Computed values

Compound & Space group & Case & Functional & Remark & Result \\
\hline
Bi$_{3}$AgS$_{6}$ & P-1 & ε_[010] = +0.8%, uniaxial & PET-OMat-S (machine-learned potential) & - & energy relative to the unstrained cell 0.282 meV/atom; uniaxial stress, positive in tension 0.465 GPa \\
AuAgNa$_{2}$Te$_{2}$ & P-6m2 & - & r2SCAN+SOC & - & formation energy -0.6 eV/atom \\
TlCaSbBr$_{2}$F$_{4}$ & C2 & - & r²SCAN & without LO-TO splitting & highest zone-center phonon 393 cm-1 \\
Bi$_{2}$ZrCu$_{2}$ & P-3m1 & - & SOGGA11 & doubtful: it relaxed to a cell whose proportions differ from the given one's by over 8% & density of states within about 0.2 eV of the Fermi level 0.530 states/eV per atom; shear modulus (Hill average) 19.17 GPa; Young's modulus (Hill average) 52.56 GPa; elastic constant C11 113.0 GPa; elastic constant C12 76.54 GPa; elastic constant C13 53.16 GPa \\
Sn$_{2}$Ti$_{2}$O$_{7}$ & C2/m & - & MACE-MPA-0 (machine-learned potential) & - & formation energy -2.3 eV/atom \\
In$_{4}$NP$_{2}$As & P-4m2 & - & PBEsol & - & shear modulus (Hill average) 30.84 GPa; Young's modulus (Hill average) 81.31 GPa; elastic constant C11 123.3 GPa; elastic constant C12 44.20 GPa; elastic constant C13 60.34 GPa; elastic constant C33 95.13 GPa \\
Au$_{2}$BrI & P-42$_{1}$m & under 2 GPa pressure & rVV10 & - & volume 28 Å³/atom \\
Ti$_{3}$Se$_{5}$Te & P3m1 & same cell size and shape as Zr$_{3}$Se$_{5}$Te & r2SCAN+D3(BJ) & - & lowest optical phonon at the zone centre (negative if imaginary) 14.04 cm⁻¹ \\